NbPd6Al (space group P4/mmm)
functional: r²SCAN
net moment: 0.00 μB/atom

neighborite (sodium magnesium fluoride)
functional: r2SCAN+rVV10
net moment: 0.00 μB/atom

Ag₁₆Mg₇Ga₈GeF₅₆ (space group No. 12)
functional: r²SCAN
net moment: 0.00 μB/atom

Sm₂MnTiO₆ (space group No. 14)
functional: r2SCAN+U
remark: 4f moments left out
net moment: 0.00 μB/atom

ZrGaGe (space group No. 141)
functional: r²SCAN
net moment: 0.00 μB/atom

Hg4CdSe4S (space group Imm2)
functional: r²SCAN
net moment: 0.00 μB/atom

B32 LiGa
functional: r2SCAN+rVV10
net moment: 0.00 μB/atom

Y₄GaN₃ (space group No. 194)
functional: r2SCAN+rVV10
net moment: 0.00 μB/atom